DFT results

An ordered monolayer of the carboxylic acid C7HF5O2 (R-COOH → RCOO* + ½ H2, R = pentafluorophenyl) on (111) face of bare platinum (3 molecules per nm², 1 per cell) was studied in r²SCAN+rVV10 on rev-vdW-DF2 geometries (remark: this kind of calculation missed its lab check; such changes were mostly too negative), where its ΔWF upon coating equals -0.47 eV.
An ordered monolayer of the phosphonic acid C12H11O3P (R-PO(OH)2 → RPO3H* + H*, R = biphenyl-4-yl, H* on a surface anion) on wurtzite ZnO, clean (10-10) surface (2.39 molecules per nm², 2 per cell) was studied in BEEF-vdW on rev-vdW-DF2 geometries (remark: this kind of calculation missed its lab check; such changes were mostly too negative; protons moved, so the layer isn't quite the equation's product), where its Φ_coated − Φ_uncoated (step in E_vac at zero band bending) equals 0.02 eV.
Within BEEF-vdW on rev-vdW-DF2 geometries, an ordered monolayer of the carboxylic acid C13H10O2 (R-COOH → RCOO* + ½ H2, R = biphenyl-4-yl) on (111) face of bare gold (3.92 molecules per nm², 2 per cell) (remark: this kind of calculation missed its lab check; such changes were mostly too negative; without the herringbone reconstruction) is found to have a ΔWF upon coating of -0.89 eV.
An ordered monolayer of the carboxylic acid C7H5F9O2 (R-COOH → RCOO* + ½ H2, R = 1H,1H,2H,2H-perfluorohexyl) on (110) face of bare tantalum (3.72 molecules per nm², 2 per cell) was studied in r²SCAN+rVV10 on rev-vdW-DF2 geometries (remark: this kind of calculation missed its lab check; such changes were mostly too negative; a carboxylate has bent over, and binds through its carbon too), where its ΔWF upon coating equals 0.48 eV.
Within r²SCAN+rVV10 on rev-vdW-DF2 geometries, an ordered monolayer of the phosphonic acid C12H24F3O3P (R-PO(OH)2 → RPO3H* + ½ H2, R = 12,12,12-trifluorododecyl) on (111) face of bare aluminum (4.84 molecules per nm², 1 per cell) (remark: this kind of calculation missed its lab check; such changes were mostly too negative; a thicker slab binds a little more weakly) is found to have a ΔWF upon coating of -0.58 eV.
Within optB88-vdW on rev-vdW-DF2 geometries, an ordered monolayer of the carboxylic acid C12H22O2 (R-COOH → RCOO* + H*, R = undec-10-enyl, H* on a surface anion) on bare rutile TiO2(110) (5.23 molecules per nm², 2 per cell) (remark: this kind of calculation missed its lab check; sensitive to the slab's thickness; such changes were mostly too negative; not every molecule is bonded to the surface; protons moved, so the layer isn't quite the equation's product) is found to have a Φ_coated − Φ_uncoated (step in E_vac at zero band bending) of -1.55 eV.
Within r²SCAN+rVV10 on rev-vdW-DF2 geometries, an ordered monolayer of the sulfonic acid C12H26O3S (R-SO3H → RSO3* + H*, R = dodecyl, H* on a surface anion) on bare hexagonal La2O3(0001) (2.99 molecules per nm², 2 per cell) (remark: this kind of calculation missed its lab check; such changes were mostly too negative; includes a rearrangement of the surface) is found to have a Φ_coated − Φ_uncoated (step in E_vac at zero band bending) of -0.62 eV.
An ordered monolayer of the carboxylic acid C11H5F17O2 (R-COOH → RCOO* + ½ H2, R = 1H,1H,2H,2H-perfluorodecyl) on (111) face of bare iridium (2.24 molecules per nm², 1 per cell) was studied in r²SCAN+rVV10 on rev-vdW-DF2 geometries (remark: this kind of calculation missed its lab check; such changes were mostly too negative), where its ΔWF upon coating equals -1.04 eV.
Within BEEF-vdW on rev-vdW-DF2 geometries, an ordered monolayer of the thiol C11H25NS (R-SH → RS* + ½ H2, R = 11-aminoundecyl) on (100) face of bare copper (3.94 molecules per nm², 1 per cell) (remark: this kind of calculation missed its lab check; without the metal adatoms that real thiolates bind; such changes were mostly too negative) is found to have a ΔWF upon coating of -2.41 eV.
An ordered monolayer of the alkyne C10H18 (R-C≡CH → RCC* + ½ H2, R = octyl) on (111) face of bare silver (3.97 molecules per nm², 2 per cell) was studied in optB88-vdW on rev-vdW-DF2 geometries (remark: this kind of calculation missed its lab check; such changes were mostly too negative; noisy by about 0.05 eV), where its ΔWF upon coating equals -1.35 eV.